DFT results

Formula	Space group	Method	Remark	Alloy formation enthalpy from the P-4 parent compounds Ag3Hg2In3Te8 and Ag3Hg2In3Se8 [meV atom⁻¹]
monoclinic Ag3Hg2In3Te4Se4	P2	rMS-RPBEl	doubtful: it includes the strain energy of another functional's geometry	11.08